CHCHN on Co/Si-terminated CoSi2(110) / rev-vdW-DF2 / shortest bond from adsorbate C to surface Si 1.96 Å / shortest bond from adsorbate C to surface Co 2.01 Å / shortest bond from adsorbate N to surface Si 1.81 Å / C-H bond length within the adsorbate 1.10 Å / C-C bond length within the adsorbate 1.43 Å / C-N bond length within the adsorbate 1.33 Å
CH2N adsorbate on the silicon-terminated (110) face of Mo3Si already covered by 17.7 additional silicon atoms per square nanometer, periodic surface cell of 1.35 square nanometres / rev-vdW-DF2 (remark: the surface itself rearranges; the layer rearranges into a higher form than its reference, and a lower one may exist; the search may have missed a lower arrangement of the layer) / shortest bond from adsorbate C to surface Si 1.94 Å / shortest bond from adsorbate N to surface Si 1.75 Å / C-H bond length within the adsorbate 1.10 Å / C-N bond length within the adsorbate 1.47 Å
C2H2–TiSi2(131) adsorption system (Strukturbericht C54 substrate, Si/Ti termination, Miller indices in the a < b < c setting) / rev-vdW-DF2 / shortest bond from adsorbate C to surface Si 1.87 Å / shortest bond from adsorbate C to surface Ti 2.41 Å / C-H bond length within the adsorbate 1.10 Å / C-C bond length within the adsorbate 1.38 Å
cyclo[C(CHCH2)CHCHCHCH] adsorbed on Ni-terminated δ-Ni2Si(100) (axes b < a < c) precovered with 15.3 Si per nm², periodic surface cell of 1.05 square nanometres / rev-vdW-DF2 / shortest bond from adsorbate C to surface Si 1.94 Å / longest C-C bond length within the adsorbate 1.54 Å